orthorhombic Sc₄P₃S (Cmmm, orthorhombic); DFT (r2SCAN); average volume per atom: 19 Å^3/atom
HfZr5N4 (C2/m); DFT (r2SCAN); average volume per atom: 14 Å^3/atom